TaAl in P-6m2
functional: EAM (force field)
remark: doubtful: it relaxed to a cell whose proportions differ from the given one's by over 8%
mean atomic volume: 17.6 Å3/atom

kesterite Cu2ZnGeS4 in I-4, (100) biaxial strain, ε = +2%
functional: r2SCAN meta-GGA
strain energy: 4.604 meV per atom
average in-plane stress (tensile positive): 1.961 GPa